Calculated properties

compound  space group  system  functional  remark  result
Mg<sub>2</sub>ZrPt<sub>3</sub>  P4/mmm  -  mBEEF  -  density of states N(E) averaged over approximately E<sub>F</sub> ± 0.4 eV 0.475 states/eV per atom
L12 VRh<sub>3</sub>  -  Fe<sub>V</sub>, doped with 12.5% iron  AM05  -  density of states N(E) averaged over approximately E<sub>F</sub> ± 0.4 eV 0.807 states/eV per atom; DOS spin polarization near E<sub>F</sub> 4.44 %; net μ<sub>spin</sub> per cell 4.234 μ_B; largest local spin magnetic moment μ<sub>spin</sub> 3.101 μ_B
BaSr<sub>3</sub>Pd  I4mm  -  HISS  -  density of states N(E) averaged over approximately E<sub>F</sub> ± 0.4 eV 0.651 states/eV per atom
Hf<sub>2</sub>IrAl<sub>3</sub>  P6<sub>3</sub>/mmc  -  N12  -  density of states N(E) averaged over approximately E<sub>F</sub> ± 0.4 eV 0.842 states/eV per atom
Hf<sub>2</sub>RuAl<sub>3</sub>  R-3m  V<sub>Al</sub> (q = 0), 24-atom supercell  r2SCAN  -  density of states N(E) averaged over approximately E<sub>F</sub> ± 0.4 eV 0.767 states/eV per atom
A15 Mo<sub>3</sub>Pt  -  Pb<sub>Pt</sub>, site fraction 1/8  r2SCAN  -  density of states N(E) averaged over approximately E<sub>F</sub> ± 0.4 eV 0.926 states/eV per atom
Ti3Pd4  R-3  neutral Pd vacancy (8-fold site), 28-atom cell  HSE06  -  density of states N(E) averaged over approximately E<sub>F</sub> ± 0.4 eV 0.572 states/eV per atom
ScZr<sub>2</sub>Rh<sub>4</sub>Zn  R-3m  Au<sub>Zn</sub>, site fraction 1/4  r2SCAN+rVV10+SOC  -  density of states N(E) averaged over approximately E<sub>F</sub> ± 0.4 eV 0.506 states/eV per atom
YRhAl<sub>4</sub>Ge<sub>2</sub>  R-3m  Rh<sub>Ge</sub> (q = 0), 32-atom supercell  HSE06  -  density of states N(E) averaged over approximately E<sub>F</sub> ± 0.4 eV 0.247 states/eV per atom
Si4CGe3  Pmm2  Bi substituting for Si (site 8 of 8), 6.25% Bi  GFN1-xTB (tight binding)  -  density of states N(E) averaged over approximately E<sub>F</sub> ± 0.4 eV 0.143 states/eV per atom
Fe<sub>2</sub>Al<sub>3</sub>Si  Fd-3m  As<sub>Al</sub>, site fraction 1/12  PBEsol  -  density of states N(E) averaged over approximately E<sub>F</sub> ± 0.4 eV 0.578 states/eV per atom
Mn<sub>2</sub>AuS<sub>4</sub>  Fd-3m  Bi<sub>Au</sub>, site fraction 1/4  PBEsol  -  density of states N(E) averaged over approximately E<sub>F</sub> ± 0.4 eV 0.622 states/eV per atom; DOS spin polarization near E<sub>F</sub> -64.00 %; net μ<sub>spin</sub> per cell 18.02 μ_B; largest local spin magnetic moment μ<sub>spin</sub> 2.247 μ_B
LuAuSi  P-6m2  Ge<sub>Si</sub>, site fraction 1/8  HSE06  -  density of states N(E) averaged over approximately E<sub>F</sub> ± 0.4 eV 0.175 states/eV per atom
Cu<sub>3</sub>AsS<sub>4</sub>  I-42m  Ga<sub>Cu</sub> (site 1 of 2), site fraction 1/12  HSE06  doubtful: the run may have ended in a false, metastable or unconverged electronic or spin state  density of states N(E) averaged over approximately E<sub>F</sub> ± 0.4 eV 0.113 states/eV per atom
ZrTa<sub>2</sub>  Fd-3m  Ta<sub>Zr</sub> (q = 0), 24-atom supercell  PBEsol  -  density of states N(E) averaged over approximately E<sub>F</sub> ± 0.4 eV 1.657 states/eV per atom
Ba<sub>6</sub>Sr<sub>5</sub>CaMg<sub>4</sub>  C2/m  -  PBEsol  -  density of states N(E) averaged over approximately E<sub>F</sub> ± 0.4 eV 1.274 states/eV per atom; energy relative to the composition-weighted average of Ba<sub>3</sub>Sr<sub>3</sub>Mg<sub>2</sub> and Ba<sub>3</sub>Ca<sub>3</sub>Mg<sub>2</sub> in their Immm forms 2.670 meV/atom